Formula	Symmetry	Case	Functional	Remark	Average electron effective mass [m_e]
PoHgSe2	C2/m	-	r2SCAN+D3(BJ)	-	0.47
Cd4ZnSe4S	P1	-	r²SCAN	-	0.11
AgBiSF2	Cmcm	-	r2SCAN+SOC	-	0.82
Tl2ZnSnS4	C2	-	SCAN+rVV10	doubtful	0.60
BaSeS	Cmcm	-	r2SCAN+D3(BJ)	-	0.60
NaTl2AlF6	Fm-3m	-	r²SCAN	-	0.47
AlGa2S3	Cm	-	r²SCAN	doubtful	0.37
AgAlSiTe3Se	P1	-	r²SCAN	-	0.55
NaTaOCl4	C2/m	-	rev-vdW-DF2	-	1.12
Ba2Y2AgAuTe6	Amm2	-	PBEsol	-	0.78
Mg6Cd2Zn4Te9S3	Pm	-	r²SCAN	-	0.18
KNa7O4	P3m1	-	PBEsol	-	0.28
Sr6AsPSb2	Pmm2	-	HSE06	-	0.48
Ag3AsS4 (silver thioarsenate)	I-42m	-	LDA	-	0.10
Cd3HgS3Se	Cm	-	vdW-DF2	doubtful: the gap is so narrow that the bands may be inverted	0.04
SrMg2P2O8	P-3	-	r2SCAN+rVV10	-	0.51
RbTlZn2Sb2	P-3m1	-	PBEsol	doubtful: the gap is so narrow that the bands may be inverted	0.04
RaSr2S3	P-3m1	-	r²SCAN	-	0.44
CaCdI4	C2/m	atomically thin sheet, 1 layer	r2SCAN+D3(BJ)+SOC	-	0.45
Ca2MnBr6	C2/m	atomically thin sheet, 1 layer	HSE12s	-	0.79
Cu2In3Ga3P4S4	I222	-	r²SCAN	-	0.12
PbAt2	R-3m	sheet, 3 layers	r2SCAN+rVV10	-	0.19
1T-SnSSe	-	-	rev-vdW-DF2	-	0.32
TlInAl2Po4	I422	-	r²SCAN	doubtful: the gap is so narrow that the bands may be inverted	0.31
InGa2As2Sb	Cm	-	r²SCAN	doubtful: the gap is so narrow that the bands may be inverted	0.02
Cu2In2SiGeSe8	C2	-	PBEsol	-	0.13
Zn2Sn2P2BiSb	P1	-	r²SCAN	doubtful: the gap is so narrow that the bands may be inverted	0.04
RhAl3S6	R-3	-	HISS	-	0.70
ScSi2TaO8	I-4m2	-	mBJ	-	2.83
La2In2Zn2TeSe5	Pm	-	HSE06	-	0.33
Hf2SnGeO8	I-4m2	-	LDA	-	0.43
Al3Ga3NP3As2	Pm	-	r²SCAN	-	0.15